wurtzite Al₀.₆₇Sc₀.₃₃N co-doped with Zn (4.17% of cation sites) and Hf (4.17% of cation sites), stress-free, one quasi-random Al28Sc16Hf2Zn2N48 cell by DFT (LDA) → static permittivity perpendicular to c (at fixed strain) 10.12, static permittivity along c (at fixed strain) 15.05
Zr-doped wurtzite AlN with Zr on 6.25% of cation sites and charge-compensating vacancies on 2.08% of cation sites, (0001) film at 0% biaxial strain, one quasi-random Al44Zr3N48 cell by r2SCAN+rVV10 (remark: not checked against measurements) → static permittivity perpendicular to c (at fixed strain) 8.35, static permittivity along c (at fixed strain) 11.67